hexagonal Ti2AlC(0001) on top of tetragonal Cu2CdSiTe4(103) was studied in r2SCAN+rVV10 with HSE06 band edges (remark: this method failed a lab check: a barrier's change between two metals on one substrate), where its n-type SBH equals 0.67 eV and its p-type SBH equals 0.47 eV.
the interface of β-Ga2O3 with β-In0.5Al0.5GaO3 on β-Ga2O3(010) was studied in a dielectric-dependent hybrid + spin-orbit coupling, where its CBM of β-In0.5Al0.5GaO3 relative to β-Ga2O3 equals -0.108 eV, its computed bandgap of β-Ga2O3 equals 5.041 eV and its computed bandgap of β-In0.5Al0.5GaO3 equals 4.691 eV.
the IrGa/GaN(0001) interface was studied in r2SCAN meta-GGA, where its interface energy equals 1.39 J m-2.
Within r2SCAN meta-GGA, the Nb3Ga/diamond(001) interface is found to have an interface energy of 2.93 J m-2.
Within dielectric-dependent PBE0, an a-Si0.8Zn0.2O1.8/4H-SiC gate stack (remark: a learned potential made the glass) is found to have a computed insulator bandgap Eg of 8.280 eV.
the RuAl/ZnO(0001) interface was studied in r2SCAN meta-GGA, where its interface energy equals 0.46 J m-2.
Within r2SCAN+rVV10, TiAl(101) on Ta-ended Ta2N(10−11) (ε-Fe2N structure) is found to have an interfacial separation of 1.61 Å.
Within r2SCAN+rVV10, Pnma NaMgF3(010) on Fm-3m Mg2Ge(111) is found to have an interface separation energy of 0.81 J m-2, a closest atomic contact across the interface of 2.00 Å and an interfacial dipole of -1.66 eV.
the hexagonal BN(0001)/orthorhombic YCuS2(100) heterojunction was studied in r2SCAN+rVV10 with HSE06 band edges, where its VBM of BN relative to YCuS2 equals -0.58 eV and its CBM of BN relative to YCuS2 equals 2.28 eV.
Within r2SCAN+rVV10 with HSE06 band edges, the monoclinic Ga4GeO8(001)/kesterite-type Cu2ZnGeTe4(100) heterojunction is found to have a VBM of Ga4GeO8 relative to Cu2ZnGeTe4 of -3.81 eV and a CBM of Ga4GeO8 relative to Cu2ZnGeTe4 of 0.05 eV.
Within r2SCAN+rVV10, Fm-3m Al(100) on I-42m Cu2CdGeTe4(001) (remark: this method failed a lab check: work of separation) is found to have an interface separation energy of 0.96 J m-2.
a cubic CaS(100)/orthorhombic Sb2Se3(100) stack was studied in r2SCAN+rVV10, where its interface separation energy equals 0.32 J m-2, its closest atomic contact across the interface equals 2.96 Å and its interfacial dipole equals -0.20 eV.
Within r2SCAN+rVV10, a cubic MnO(100)/wurtzite-stannite Cu2MgSiS4(110) stack is found to have an interface separation energy of 0.80 J m-2, a closest atomic contact across the interface of 1.97 Å and an interfacial dipole of -0.80 eV.
a body-centered cubic Li(100)/B1 CdO(100) stack was studied in r2SCAN+rVV10, where its closest atomic contact across the interface equals 1.81 Å and its interfacial dipole equals -0.48 eV.
Within r2SCAN+rVV10 with HSE06 band edges, the ZrSe2/W0.75Mo0.25Te2 vdW heterojunction (remark: unreliable, as it has next to no gap; this method failed a lab check: barrier for holes) is found to have a VBM of W0.75Mo0.25Te2 relative to ZrSe2 of 1.007 eV.
Within r2SCAN+rVV10 with HSE06 band edges, the cubic KZnF3(100)/zircon-type ZrSiO4(110) heterojunction is found to have a VBM of KZnF3 relative to ZrSiO4 of -0.41 eV and a CBM of KZnF3 relative to ZrSiO4 of -0.52 eV.
Within r2SCAN+rVV10, a tetragonal Zr5Te4(100)/cubic MgSe2(110) stack (remark: this method failed a lab check: work of separation) is found to have an interface separation energy of 1.46 J m-2.
Within r2SCAN+rVV10, a tetragonal Ta2Ni(110)/tetragonal Ca3BN3(110) stack (remark: this method failed a lab check: work of separation) is found to have an interface separation energy of 2.88 J m-2.
CuPd(110) on a rhombohedral trifluoride-structured AlF3(01−12) substrate was studied in r2SCAN+rVV10, where its interfacial separation equals 2.21 Å.
bilayer CaPSe3 was studied in r2SCAN+rVV10, where its normal stiffness equals 37.6 GPa/nm, its interlayer sliding stiffness equals 13.8 GPa/nm and its spacing between the closest atomic planes of the two layers equals 3.222 Å.
β-AlGaO3/β-Al1.25In0.25Ga0.5O3 on β-AlGaO3(−201) was studied in a dielectric-dependent hybrid + spin-orbit coupling (remark: this method failed a lab check: barrier for holes), where its VBM of β-AlGaO3 relative to β-Al1.25In0.25Ga0.5O3 equals -0.151 eV.
Within r2SCAN+rVV10, a palmierite-type Ba3V2O8(01-12)/hexagonal PrBr3(10-10) stack is found to have an interface separation energy of 0.77 J m-2, a closest atomic contact across the interface of 2.28 Å and an interfacial dipole of -1.63 eV.
Within a dielectric-dependent hybrid + spin-orbit coupling, the interface of LaIn0.5Al0.5O3 with SrTiO3 on SrTiO3(001) (remark: this method failed a lab check: barrier for electrons) is found to have a CBM of SrTiO3 relative to LaIn0.5Al0.5O3 of -2.636 eV.
Within r2SCAN meta-GGA, crystalline NbTaN2 on amorphous Al2O3 with 4.5 O/nm² between them (remark: a learned potential made the glass) is found to have a metal work function after separation from the dielectric of 6.165 eV.
the orthorhombic Sb2Se3(101)/cubic CeO2(110) heterojunction was studied in r2SCAN+rVV10 with HSE06 band edges, where its VBM of Sb2Se3 relative to CeO2 equals 0.58 eV and its CBM of Sb2Se3 relative to CeO2 equals -1.56 eV.
Within r2SCAN+rVV10, the tetragonal AlInAs2(001) [zincblende (100)]/cubic CuBr(100) heterojunction, fit 2 (remark: not checked against measurements) is found to have a VBM of AlInAs2 relative to CuBr of -0.64 eV and a CBM of AlInAs2 relative to CuBr of -0.37 eV.
Within r2SCAN+rVV10 with HSE06 band edges, Pt(001) on a Sr-terminated orthorhombic perovskite-structured SrZrO3(101) substrate is found to have an n-type SBH of 2.33 eV.
Within r2SCAN+rVV10, a tetragonal Hf2Si(001)/cubic AlP(110) stack (remark: this method failed a lab check: work of separation) is found to have an interface separation energy of 2.71 J m-2.
Within r2SCAN+rVV10, Aea2 Si2CN4(100) on P4/mmm TiAl(101) (remark: an idealized interface; this method failed its lab check) is found to have a frozen-ion inverse interfacial capacitance of -2.4 m²/F and a frozen-ion interfacial contribution to the equivalent oxide thickness of -0.8 Å.
the t-HfO2(101)/trigonal Hf2N2S(0001) heterojunction was studied in r2SCAN+rVV10 with HSE06 band edges, where its VBM of HfO2 relative to Hf2N2S equals -2.15 eV and its CBM of HfO2 relative to Hf2N2S equals 2.41 eV.
Al3Sc(111) on an orthorhombic perovskite-structured LaScO3(001) substrate was studied in r2SCAN+rVV10, where its interfacial separation equals 1.64 Å.
the orthorhombic TcP3(100)/orthorhombic SrCaSi(100) heterojunction was studied in r2SCAN+rVV10 with HSE06 band edges, where its VBM of TcP3 relative to SrCaSi equals -0.21 eV and its CBM of TcP3 relative to SrCaSi equals -0.10 eV.